Relaxed structures from a DFT study of O on Si's site at the I3 (T2) stacking fault on (0001) in Si (P63/mmc)

They can include metastable forms, forms that only their symmetry keeps from distorting, and reference structures, such as a clean host or a free molecule. Many lattices were held, and may come from another functional. Learned potentials proposed many of the starting structures, and made any amorphous part.

A periodic cell with the fault and a point defect at one site (1 O and 239 Si atoms), relaxed in r2SCAN:
240
Lattice="11.487 -6.632 0 0 13.264 0 0 0 31.6319" pbc="T T T"
Si 5.741 -3.253 0.034
Si 9.587 -3.267 0.028
Si 0.003 0.04 0.039
Si 7.656 0.04 0.039
Si 1.925 3.396 0.01
Si 5.734 3.395 0.01
Si 9.559 3.365 0.028
Si 0 6.687 0.017
Si 3.83 6.695 0.015
Si 7.659 6.687 0.018
Si 1.918 10.01 0.034
Si 3.829 0.152 0.233
Si 2.09 3.399 2.341
Si 5.568 3.398 2.342
Si 5.759 -3.289 2.397
Si 9.641 -3.289 2.391
Si 0.007 0.033 2.404
Si 7.652 0.033 2.404
Si 9.503 3.343 2.391
Si 0.003 6.659 2.379
Si 3.83 6.704 2.379
Si 7.656 6.66 2.38
Si 1.902 9.971 2.397
Si 3.828 0.106 2.715
Si 7.695 -4.398 3.187
Si 5.767 -1.104 3.236
Si 9.582 -1.079 3.191
Si 11.449 2.23 3.187
Si 0.139 2.253 3.165
Si 7.519 2.253 3.165
Si 1.938 5.567 3.17
Si 5.721 5.566 3.17
Si 9.563 5.554 3.191
Si 3.83 8.886 3.201
Si 1.891 12.157 3.236
O 3.824 1.405 3.799
Si 3.828 1.934 5.402
Si 0.008 2.176 5.528
Si 7.65 2.176 5.528
Si 1.928 5.474 5.53
Si 5.73 5.474 5.53
Si 5.766 -1.176 5.596
Si 9.57 -1.142 5.555
Si 11.478 2.155 5.553
Si 9.575 5.49 5.555
Si 3.829 8.81 5.565
Si 7.667 8.787 5.552
Si 1.892 12.088 5.595
Si 1.977 3.221 6.236
Si 5.68 3.221 6.236
Si 9.578 -3.358 6.341
Si 9.567 3.274 6.341
Si 0.008 6.572 6.346
Si 3.829 6.59 6.342
Si 7.65 6.572 6.346
Si 3.829 -0.14 6.441
Si 7.663 -0.031 6.361
Si 11.482 6.601 6.361
Si 1.898 9.883 6.371
Si 5.76 9.882 6.371
Si 1.946 3.253 8.642
Si 5.713 3.252 8.642
Si 9.577 -3.358 8.712
Si 7.663 -0.035 8.726
Si 9.569 3.274 8.712
Si 0.006 6.583 8.714
Si 3.829 6.595 8.71
Si 7.653 6.583 8.714
Si 11.482 6.597 8.726
Si 1.909 9.899 8.735
Si 5.75 9.899 8.736
Si 3.829 -0.068 8.781
Si 5.76 -1.156 9.54
Si 9.577 -1.147 9.516
Si 0.019 2.183 9.495
Si 3.829 2.16 9.514
Si 7.64 2.182 9.495
Si 11.48 2.161 9.521
Si 1.924 5.463 9.486
Si 5.736 5.463 9.486
Si 9.57 5.485 9.516
Si 3.829 8.8 9.528
Si 7.666 8.793 9.521
Si 1.898 12.108 9.541
Si 5.75 -1.14 11.906
Si 9.573 -1.136 11.887
Si 0.01 2.186 11.874
Si 3.829 2.181 11.887
Si 7.649 2.186 11.874
Si 11.483 2.176 11.891
Si 1.917 5.487 11.867
Si 5.742 5.487 11.867
Si 9.572 5.496 11.887
Si 3.829 8.81 11.896
Si 7.663 8.809 11.891
Si 1.909 12.124 11.906
Si 9.578 -3.346 12.68
Si 3.829 -0.03 12.685
Si 7.662 -0.023 12.683
Si 1.917 3.287 12.685
Si 5.741 3.287 12.685
Si 9.567 3.285 12.68
Si 0.005 6.596 12.678
Si 3.829 6.595 12.672
Si 7.654 6.597 12.678
Si 11.483 6.61 12.683
Si 1.911 9.913 12.691
Si 5.747 9.913 12.691
Si 9.576 -3.335 15.034
Si 3.83 -0.018 15.038
Si 7.661 -0.015 15.036
Si 1.916 3.298 15.038
Si 5.744 3.298 15.038
Si 9.57 3.297 15.033
Si 0.004 6.611 15.032
Si 3.829 6.609 15.029
Si 7.656 6.611 15.032
Si 11.485 6.617 15.036
Si 1.914 9.927 15.041
Si 5.745 9.927 15.041
Si 7.661 -2.226 15.829
Si 1.914 1.089 15.832
Si 5.745 1.089 15.832
Si 9.577 1.088 15.831
Si 0.001 4.404 15.833
Si 3.829 4.404 15.834
Si 7.658 4.404 15.834
Si 11.485 4.405 15.829
Si 1.916 7.716 15.832
Si 5.742 7.716 15.831
Si 9.569 7.721 15.831
Si 3.829 11.036 15.832
Si 7.66 -2.213 18.204
Si 1.914 1.102 18.206
Si 5.744 1.102 18.206
Si 9.574 1.103 18.205
Si 0 4.418 18.208
Si 3.829 4.419 18.209
Si 7.659 4.418 18.208
Si 1.915 7.732 18.206
Si 5.743 7.732 18.206
Si 9.571 7.735 18.205
Si 3.829 11.05 18.205
Si -0.001 11.051 18.204
Si 5.745 -3.318 19
Si 9.573 -3.317 19.003
Si 3.83 -0.002 19.001
Si 7.66 -0.001 19
Si 1.915 3.314 19.003
Si 5.744 3.314 19.003
Si 9.573 3.315 19.003
Si 0 6.631 19.004
Si 3.83 6.631 19.005
Si 7.659 6.631 19.004
Si 1.914 9.946 18.999
Si -0.001 13.263 19
Si 5.744 -3.306 21.353
Si 9.572 -3.306 21.357
Si -0.001 0.01 21.353
Si 3.829 0.01 21.353
Si 7.659 0.01 21.353
Si 1.914 3.325 21.355
Si 5.744 3.325 21.355
Si 9.573 3.326 21.357
Si -0.001 6.643 21.357
Si 3.829 6.644 21.358
Si 7.659 6.643 21.357
Si 1.914 9.958 21.352
Si 1.914 -1.094 22.148
Si 5.744 -1.094 22.148
Si 3.829 2.221 22.15
Si 1.914 5.538 22.149
Si 5.744 5.538 22.149
Si 7.657 -4.408 22.154
Si 9.571 -1.093 22.154
Si -0.001 2.221 22.152
Si 7.659 2.22 22.152
Si 9.574 5.538 22.154
Si 0.002 8.856 22.154
Si 3.829 8.858 22.153
Si 7.657 -4.392 24.527
Si 1.915 -1.08 24.52
Si 5.744 -1.08 24.52
Si 9.569 -1.079 24.527
Si 0.001 2.233 24.525
Si 3.83 2.235 24.522
Si 7.658 2.232 24.525
Si 1.913 5.553 24.52
Si 5.745 5.553 24.52
Si 9.576 5.553 24.527
Si 0.002 8.872 24.527
Si 3.829 8.877 24.528
Si 5.744 -3.282 25.336
Si 9.575 -3.29 25.325
Si 0.006 0.024 25.333
Si 3.829 0.023 25.319
Si 7.652 0.024 25.333
Si 11.485 0.029 25.321
Si 1.915 3.343 25.319
Si 5.744 3.343 25.32
Si 9.57 3.342 25.325
Si 3.829 6.663 25.312
Si 7.66 6.661 25.321
Si 1.914 9.982 25.336
Si 5.742 -3.261 27.712
Si 9.575 -3.278 27.695
Si 0.013 0.035 27.708
Si 3.829 0.035 27.688
Si 7.645 0.034 27.708
Si 11.485 0.043 27.689
Si 1.915 3.354 27.688
Si 5.743 3.354 27.689
Si 9.57 3.354 27.695
Si 3.829 6.679 27.677
Si 7.661 6.675 27.689
Si 1.916 10.003 27.712
Si 7.658 -4.377 28.494
Si 1.933 -1.051 28.542
Si 5.725 -1.051 28.542
Si 9.571 -1.065 28.49
Si 0.004 2.249 28.497
Si 3.829 2.24 28.481
Si 7.655 2.249 28.497
Si 1.918 5.571 28.474
Si 5.74 5.571 28.475
Si 9.575 5.567 28.491
Si 0.001 8.887 28.495
Si 3.829 8.886 28.492
Si 3.829 2.274 30.844
Si 1.918 5.595 30.838
Si 5.742 5.595 30.838
Si 7.661 -4.36 30.863
Si 9.573 -1.057 30.858
Si 1.962 -1.016 30.936
Si 5.696 -1.016 30.936
Si 0.012 2.253 30.868
Si 7.646 2.252 30.868
Si 11.485 2.273 30.864
Si 9.573 5.575 30.858
Si 3.829 8.903 30.86

A periodic cell with the fault and a point defect at one site (1 O and 239 Si atoms), relaxed in r2SCAN:
240
Lattice="11.487 -6.632 0 0 13.264 0 0 0 31.6319" pbc="T T T"
Si 9.537 -3.334 0.021
Si 7.632 -0.013 0.04
Si 11.463 -0.03 0.036
Si 9.533 3.295 0.041
Si 3.805 6.616 0.039
Si 7.62 6.609 0.041
Si 11.448 6.61 0.022
Si 1.881 9.927 0.021
Si 5.705 9.943 0.035
Si 5.659 3.267 0.198
Si 3.583 0.187 2.328
Si 1.953 3.011 2.328
Si 9.541 -3.319 2.386
Si 5.666 -3.215 2.401
Si 7.629 0.006 2.406
Si 9.565 3.283 2.406
Si 0.049 6.516 2.401
Si 3.82 6.605 2.406
Si 7.625 6.643 2.406
Si 11.418 6.593 2.39
Si 1.895 9.924 2.386
O 3.069 1.772 2.611
Si 5.673 3.275 2.642
Si 11.431 -4.465 3.185
Si 7.602 -4.373 3.19
Si 9.555 -1.116 3.194
Si 5.608 -0.929 3.176
Si 7.655 2.2 3.242
Si 1.999 5.322 3.176
Si 5.732 5.53 3.242
Si 9.528 5.502 3.204
Si 0.013 8.771 3.19
Si 3.81 8.834 3.194
Si 1.849 12.133 3.185
Si 4.032 2.328 5.386
Si 1.955 -1.06 5.546
Si 5.763 -1.07 5.536
Si 0.059 2.224 5.545
Si 1.955 5.527 5.536
Si 7.704 -4.379 5.556
Si 9.605 -1.082 5.56
Si 7.729 2.228 5.598
Si 9.599 5.543 5.569
Si 5.794 5.58 5.598
Si 0.059 8.862 5.556
Si 3.865 8.859 5.56
Si 5.778 -3.284 6.344
Si 3.881 0.11 6.264
Si 2.036 3.307 6.264
Si 0.045 6.647 6.344
Si 9.634 -3.289 6.353
Si 0.032 0.019 6.352
Si 7.686 0.013 6.364
Si 9.639 3.333 6.371
Si 5.836 3.37 6.396
Si 3.854 6.651 6.364
Si 7.705 6.682 6.371
Si 1.968 9.988 6.353
Si 5.775 -3.29 8.715
Si 9.614 -3.296 8.72
Si 0.03 0.018 8.719
Si 7.69 0.014 8.73
Si 3.865 0.052 8.666
Si 1.978 3.321 8.666
Si 9.616 3.334 8.736
Si 0.039 6.646 8.715
Si 3.857 6.653 8.73
Si 7.695 6.662 8.735
Si 1.952 9.974 8.72
Si 5.791 3.344 8.756
Si 7.693 -4.391 9.524
Si 1.96 -1.072 9.497
Si 5.761 -1.076 9.504
Si 9.609 -1.087 9.521
Si 0.052 2.234 9.497
Si 3.87 2.235 9.522
Si 7.702 2.225 9.533
Si 1.948 5.527 9.504
Si 9.606 5.547 9.53
Si 5.778 5.558 9.533
Si 0.043 8.858 9.524
Si 3.863 8.866 9.52
Si 7.684 -4.401 11.894
Si 1.946 -1.085 11.876
Si 5.761 -1.085 11.881
Si 9.599 -1.09 11.891
Si 0.033 2.228 11.876
Si 3.856 2.226 11.892
Si 7.688 2.225 11.902
Si 1.941 5.532 11.881
Si 5.771 5.546 11.901
Si 9.6 5.542 11.899
Si 0.031 8.855 11.894
Si 3.856 8.858 11.891
Si 5.767 -3.297 12.685
Si 9.603 -3.302 12.683
Si 0.03 0.017 12.679
Si 3.852 0.016 12.689
Si 7.68 0.01 12.685
Si 1.94 3.328 12.689
Si 5.77 3.331 12.689
Si 9.602 3.33 12.692
Si 0.029 6.642 12.685
Si 3.849 6.645 12.685
Si 7.685 6.651 12.692
Si 1.942 9.967 12.682
Si 5.76 -3.304 15.038
Si 9.593 -3.308 15.037
Si 0.02 0.011 15.035
Si 3.846 0.01 15.041
Si 7.674 0.007 15.038
Si 1.932 3.325 15.041
Si 5.761 3.325 15.041
Si 9.592 3.325 15.042
Si 0.019 6.64 15.038
Si 3.843 6.641 15.038
Si 7.676 6.643 15.042
Si 1.933 9.961 15.036
Si 9.591 -5.518 15.834
Si 3.845 -2.201 15.837
Si 7.675 -2.204 15.834
Si 1.931 1.114 15.837
Si 5.76 1.114 15.835
Si 9.588 1.112 15.832
Si 0.017 4.43 15.837
Si 3.845 4.43 15.835
Si 7.675 4.43 15.835
Si 1.929 7.749 15.833
Si 5.757 7.747 15.833
Si 0.018 11.064 15.834
Si 9.579 -5.524 18.208
Si 3.834 -2.209 18.21
Si 7.663 -2.21 18.208
Si 1.919 1.107 18.211
Si 5.749 1.107 18.209
Si 9.578 1.107 18.207
Si 0.005 4.424 18.211
Si 3.834 4.424 18.209
Si 7.663 4.424 18.208
Si 1.919 7.74 18.208
Si 5.748 7.74 18.207
Si 0.006 11.057 18.208
Si 5.748 -3.315 19.005
Si 9.576 -3.315 19.006
Si 0.003 0.001 19.007
Si 3.834 0.001 19.005
Si 7.663 0.001 19.003
Si 1.919 3.318 19.005
Si 5.748 3.318 19.004
Si 9.577 3.318 19.002
Si 0.004 6.634 19.005
Si 3.833 6.634 19.003
Si 7.662 6.634 19.002
Si 1.919 9.949 19.005
Si 9.566 -3.32 21.359
Si 3.825 -0.004 21.357
Si 7.653 -0.004 21.356
Si 11.482 -0.003 21.359
Si 1.91 3.313 21.357
Si 5.739 3.312 21.356
Si 9.567 3.312 21.355
Si 3.824 6.629 21.356
Si 7.653 6.628 21.355
Si 11.48 6.627 21.36
Si 1.909 9.943 21.358
Si 5.739 9.944 21.359
Si 11.481 -4.425 22.152
Si 5.739 -1.109 22.154
Si 9.566 -1.109 22.155
Si 3.823 2.207 22.152
Si 7.653 2.206 22.151
Si 11.479 2.207 22.155
Si 1.909 5.524 22.154
Si 5.737 5.523 22.151
Si 9.563 5.52 22.156
Si 3.823 8.837 22.155
Si 7.652 8.836 22.155
Si 1.909 12.154 22.152
Si 11.469 -4.43 24.523
Si 5.73 -1.113 24.526
Si 9.554 -1.113 24.527
Si 3.814 2.202 24.523
Si 7.643 2.201 24.523
Si 11.467 2.2 24.528
Si 1.902 5.518 24.526
Si 5.728 5.517 24.523
Si 9.55 5.513 24.53
Si 3.814 8.83 24.527
Si 7.639 8.83 24.528
Si 1.898 12.147 24.523
Si 9.552 -3.326 25.323
Si 3.812 -0.01 25.322
Si 7.64 -0.005 25.332
Si 11.471 -0.012 25.325
Si 1.897 3.305 25.322
Si 5.729 3.307 25.321
Si 9.551 3.302 25.337
Si 3.816 6.618 25.332
Si 7.636 6.619 25.337
Si 11.466 6.619 25.316
Si 1.896 9.934 25.323
Si 5.726 9.939 25.325
Si 9.539 -3.331 27.691
Si 3.803 -0.015 27.691
Si 7.631 -0.005 27.706
Si 11.462 -0.017 27.695
Si 1.888 3.3 27.691
Si 5.721 3.303 27.689
Si 9.535 3.295 27.712
Si 3.812 6.61 27.706
Si 7.622 6.61 27.712
Si 11.454 6.613 27.682
Si 1.885 9.926 27.691
Si 5.716 9.934 27.695
Si 11.455 -4.441 28.476
Si 5.717 -1.118 28.494
Si 9.545 -1.12 28.493
Si 3.81 2.2 28.482
Si 7.613 2.202 28.534
Si 11.457 2.191 28.5
Si 1.89 5.51 28.494
Si 5.713 5.492 28.534
Si 9.543 5.509 28.497
Si 3.803 8.826 28.493
Si 7.626 8.826 28.5
Si 1.882 12.14 28.476
Si 11.442 -4.448 30.84
Si 3.801 2.195 30.847
Si 1.869 12.134 30.84
Si 5.716 -1.117 30.864
Si 9.542 -1.122 30.862
Si 7.588 2.207 30.922
Si 11.448 2.184 30.871
Si 1.89 5.509 30.864
Si 5.705 5.468 30.922
Si 9.534 5.505 30.867
Si 3.8 8.825 30.862
Si 7.615 8.823 30.871
Si 3.78 -0.021 31.623
Si 1.871 3.285 31.623

A periodic cell with the fault and a point defect at one site (1 O and 239 Si atoms), relaxed in r2SCAN:
240
Lattice="11.487 -6.632 0 0 13.264 0 0 0 31.6319" pbc="T T T"
Si 9.622 -3.447 0.035
Si 5.721 -3.303 0.037
Si 3.691 0.023 0.035
Si 7.658 0 0.024
Si 1.865 3.185 0.035
Si 5.765 3.329 0.036
Si 9.661 3.425 0.035
Si 0 6.607 0.036
Si 3.829 6.633 0.024
Si 7.796 6.655 0.035
Si 1.825 10.057 0.035
Si 5.743 -3.315 2.403
Si 9.588 -3.338 2.403
Si 0 0 2.362
Si 3.802 -0.001 2.402
Si 7.658 0 2.392
Si 1.9 3.294 2.402
Si 5.744 3.317 2.402
Si 9.585 3.34 2.402
Si 0 6.631 2.402
Si 3.829 6.632 2.392
Si 7.685 6.631 2.402
Si 1.903 9.972 2.402
Si 7.661 -4.423 3.198
Si 1.882 -1.086 3.209
Si 5.735 -1.099 3.184
Si 9.572 -1.116 3.184
Si 0.001 2.172 3.209
Si 3.827 2.209 3.198
Si 7.668 2.216 3.184
Si 1.916 5.516 3.184
Si 5.753 5.533 3.184
Si 9.607 5.546 3.209
Si 0.001 8.846 3.198
Si 3.819 8.848 3.184
Si 7.659 -4.421 5.568
Si 1.914 -1.104 5.577
Si 5.741 -1.102 5.558
Si 9.572 -1.11 5.558
Si 0.001 2.209 5.577
Si 3.829 2.211 5.568
Si 7.663 2.212 5.558
Si 1.916 5.522 5.558
Si 5.748 5.53 5.558
Si 9.575 5.528 5.577
Si 0.001 8.843 5.568
Si 3.825 8.844 5.558
Si 5.741 -3.314 6.357
Si 9.573 -3.316 6.368
Si 0.001 0 6.376
Si 3.83 0 6.368
Si 7.659 0 6.356
Si 1.915 3.316 6.368
Si 5.746 3.318 6.357
Si 9.573 3.316 6.368
Si 0 6.629 6.357
Si 3.83 6.632 6.356
Si 7.659 6.632 6.368
Si 1.915 9.948 6.368
Si 5.743 -3.315 8.729
Si 9.572 -3.316 8.736
Si 0.001 0 8.741
Si 3.831 0.001 8.737
Si 7.659 0 8.727
Si 1.916 3.316 8.737
Si 5.746 3.317 8.728
Si 9.574 3.315 8.737
Si 0.001 6.63 8.728
Si 3.83 6.632 8.727
Si 7.658 6.633 8.736
Si 1.915 9.947 8.736
Si 7.657 -4.42 9.533
Si 1.916 -1.106 9.536
Si 5.746 -1.106 9.531
Si 9.573 -1.104 9.53
Si 0.001 2.212 9.536
Si 3.832 2.212 9.533
Si 7.658 2.21 9.53
Si 1.916 5.528 9.53
Si 5.743 5.527 9.53
Si 9.573 5.526 9.536
Si 0.001 8.84 9.533
Si 3.831 8.842 9.53
Si 7.658 -4.421 11.904
Si 1.916 -1.106 11.906
Si 5.745 -1.106 11.902
Si 9.573 -1.105 11.902
Si 0.001 2.212 11.906
Si 3.83 2.211 11.904
Si 7.658 2.21 11.902
Si 1.915 5.528 11.902
Si 5.744 5.526 11.902
Si 9.572 5.526 11.906
Si 0.001 8.842 11.904
Si 3.83 8.842 11.902
Si 5.743 -3.316 12.698
Si 9.572 -3.315 12.698
Si 0 0 12.699
Si 3.831 0 12.698
Si 7.658 0 12.697
Si 1.916 3.317 12.698
Si 5.744 3.316 12.697
Si 9.572 3.315 12.698
Si 0 6.631 12.697
Si 3.83 6.632 12.697
Si 7.657 6.632 12.698
Si 1.915 9.947 12.698
Si 5.744 -3.315 15.049
Si 9.573 -3.315 15.049
Si 3.831 0.001 15.049
Si 7.659 0 15.048
Si 1.916 3.317 15.049
Si 5.745 3.317 15.049
Si 9.573 3.315 15.049
Si 0.001 6.631 15.049
Si 3.83 6.632 15.048
Si 7.658 6.633 15.049
Si 1.916 9.947 15.049
Si 0.001 0 15.05
Si 9.572 -5.526 15.843
Si 3.829 -2.21 15.844
Si 7.657 -2.21 15.843
Si 1.916 1.106 15.843
Si 5.745 1.106 15.843
Si 9.573 1.104 15.843
Si 0.001 4.421 15.844
Si 3.831 4.422 15.843
Si 7.659 4.422 15.844
Si 1.915 7.736 15.843
Si 5.743 7.738 15.843
Si 0.001 11.053 15.843
Si 9.572 -5.526 18.215
Si 3.829 -2.21 18.216
Si 7.657 -2.21 18.215
Si 1.916 1.106 18.215
Si 5.746 1.107 18.215
Si 9.573 1.103 18.215
Si 0 4.421 18.216
Si 3.831 4.422 18.215
Si 7.658 4.422 18.216
Si 1.915 7.735 18.215
Si 5.742 7.739 18.215
Si 0 11.052 18.215
Si 5.743 -3.315 19.012
Si 9.571 -3.314 19.008
Si 0 0 19.007
Si 3.832 0.001 19.008
Si 7.659 0 19.012
Si 1.917 3.318 19.008
Si 5.745 3.317 19.013
Si 9.573 3.314 19.008
Si 0.001 6.631 19.012
Si 3.83 6.632 19.012
Si 7.656 6.633 19.008
Si 1.915 9.946 19.008
Si 5.742 -3.316 21.365
Si 9.569 -3.313 21.358
Si -0.001 0 21.357
Si 3.833 0.001 21.358
Si 7.658 0 21.364
Si 1.917 3.319 21.358
Si 5.744 3.316 21.365
Si 9.571 3.312 21.358
Si 0 6.631 21.365
Si 3.829 6.632 21.364
Si 7.654 6.633 21.358
Si 1.915 9.944 21.358
Si 1.919 -1.108 22.142
Si 0 2.216 22.142
Si 9.568 5.524 22.142
Si 7.658 -4.421 22.157
Si 5.744 -1.104 22.161
Si 9.571 -1.105 22.161
Si 3.829 2.211 22.157
Si 7.658 2.21 22.161
Si 1.915 5.527 22.161
Si 5.743 5.527 22.161
Si 0 8.843 22.157
Si 3.828 8.842 22.161
Si 7.657 -4.421 24.529
Si 1.921 -1.109 24.508
Si 5.743 -1.103 24.534
Si 9.57 -1.106 24.534
Si 0 2.219 24.508
Si 3.83 2.211 24.529
Si 7.66 2.209 24.534
Si 1.916 5.526 24.534
Si 5.743 5.529 24.534
Si 9.565 5.523 24.508
Si 0 8.842 24.529
Si 3.827 8.841 24.534
Si 5.741 -3.315 25.33
Si 9.574 -3.32 25.328
Si -0.001 0 25.265
Si 3.824 0 25.328
Si 7.657 0 25.342
Si 1.912 3.312 25.328
Si 5.745 3.317 25.33
Si 9.575 3.32 25.328
Si -0.001 6.63 25.33
Si 3.828 6.632 25.342
Si 7.662 6.632 25.328
Si 1.911 9.952 25.328
Si -0.001 0 27.61
Si 5.738 -3.313 27.7
Si 9.574 -3.324 27.7
Si 3.82 0.002 27.7
Si 7.657 0 27.717
Si 1.912 3.308 27.7
Si 5.748 3.319 27.7
Si 9.578 3.322 27.7
Si -0.001 6.626 27.7
Si 3.828 6.632 27.717
Si 7.666 6.634 27.7
Si 1.908 9.954 27.7
Si 7.654 -4.419 28.496
Si 1.885 -1.088 28.485
Si 5.731 -1.103 28.503
Si 9.576 -1.117 28.503
Si 0 2.177 28.484
Si 3.833 2.213 28.495
Si 7.666 2.22 28.503
Si 1.91 5.515 28.503
Si 5.755 5.529 28.503
Si 9.601 5.544 28.485
Si 0 8.838 28.496
Si 3.82 8.852 28.503
Si 1.646 -0.95 30.843
Si 0 1.901 30.843
Si 9.842 5.683 30.843
Si 7.64 -4.411 30.864
Si 9.592 -1.185 30.871
Si 5.665 -1.083 30.871
Si 3.846 2.221 30.863
Si 7.717 2.267 30.871
Si 1.895 5.448 30.871
Si 5.822 5.55 30.871
Si 0 8.823 30.864
Si 3.77 8.9 30.871
O 0 0.001 30.977
